First-principles data

At the HSE06 ΔSCF level, a Si atom (bonded to 1 F at 1.60 Å, 1 O at 1.64 Å and 2 Si at 2.35 to 2.37 Å; bonded to the added F; 2.7 Å into the Si from the interface) at a regular Si-Si bond with added 2 F (charge 0; 1.1 Å into the Si from the interface) in a stack of SiO2 film on the Si(001) substrate in model 2 (remark: atoms' shifts narrowly missed their lab check; one small model of the interface; the frozen core made Si's shifts 12% too large in test molecules) shows a core-level Si 2p binding-energy shift (relative to the mean line inside the Si without the defect) of 2.00 eV.